r2SCAN meta-GGA predicts that TlCuThSe$_{3}$ in Cmcm has a high-frequency dielectric constant ε$_{∞}$ (r2SCAN) of 7.75.